Simulation summary

1. GaZnRuIr in F$\bar{4}$3m: GGA-PBEsol lowest optical phonon frequency at Γ (imaginary shown as negative) 135.3 1/cm
2. VMnFe in P4/nmm: LAK (remark: doubtful) cell volume per atom 14.5 Å³/atom
3. AlScZnSeTe$_{3}$ in P1: MACE-MPA-0 (machine-learned potential) (remark: without LO-TO splitting) top zone-centre optical mode 298 1/cm
4. GeBiSbS$_{4}$, freestanding sheet: HSE06@PBE theoretical band gap 1.06 eV
5. In3Al2N2P3 in R3m: GGA-PBEsol cell volume per atom 19.1 Å³/atom
6. Ag$_{3}$Ir$_{2}$Sc$_{3}$ in P$\bar{6}$2m: MS-B86bl cell volume per atom 18.5 Å³/atom
7. TlCdZnAgS$_{4}$ in Ama2: PET-OMat-S+D3(BJ) (machine-learned potential) cell volume per atom 23.7 Å³/atom
8. TaNi in Pm-3m: EAM (force field) cell volume per atom 13.9 Å³/atom
9. SnHgRb$_{2}$Se$_{4}$ in I$\bar{4}$2m, using the K$_{2}$HgSnSe$_{4}$ cell parameters: DD-r²SCANH theoretical band gap 2.67 eV
10. InHf$_{2}$C MAX phase in P6$_{3}$/mmc, -3% [1$\bar{1}$00] uniaxial strain, lateral dimensions fixed: r²SCAN avg. NN distance r$_{NN}$ 2.445 Å, shortest C–neighbor distance in the first coordination shell 2.224 Å, longest center-to-vertex distance in the C coordination polyhedron 2.254 Å
11. ZrMnZn3Hg in R3m, +2.4% uniaxial strain along [0001], other dimensions held: HSE12s theoretical band gap 0.00 eV
12. W$_{2}$B in I4/mcm, -2.25% strain applied along the [001] axis: r²SCAN density of states N(E) averaged over approximately E$_{F}$ ± 0.2 eV 0.549 states/eV per atom, strain energy 8.073 meV atom⁻¹, uniaxial stress (tension positive) -9.259 GPa
13. SrCuSeF in P4/nmm: DFT-LDA bulk modulus B 78 GPa
14. PbSrCu$_{2}$Lu$_{2}$Se$_{6}$ in Amm2: r²SCAN+rVV10 theoretical minimum direct energy gap 1.655 eV
15. Cd$_{2}$AgY$_{3}$ in P$\bar{3}$m1: TM density of states N(E) averaged over approximately E$_{F}$ ± 0.2 eV 1.013 states/eV per atom
16. MnMoWV in P4$_{2}$/mmc, -1% strain applied along the [001] axis: r²SCAN cell volume per atom 13.8 Å³/atom